LAK on r²SCAN geometries run on amorphous InGaZnO4 of low density (4.75 g/cm³), O atom (bonded to 2 In and 1 Zn; 3.63 Å from the defect) at interstitial H (charge -1; as a hydroxyl; nearest metals In at 2.7 Å, In at 2.8 Å, In at 2.8 Å, Ga at 2.8 Å and Ga at 2.9 Å) (remark: such values missed their lab check; a learned potential made the glass; it may ionize in a larger cell; metals trap two of the electrons, and in HSE06 such forms are almost never as stable as charge +1; includes a lasting rearrangement of the glass) finished: ¹⁷O quadrupole coupling C_Q (eQV_zz/h) = 4.83 MHz